Q: What does DFT (LDA) give for CO2 (Pa-3)?
A: The energy of formation is -1.38 eV per atom.

Q: What does optB88-vdW give for C26H18N4Ni (Cmc21)?
A: The calculated band gap is 1.38 eV.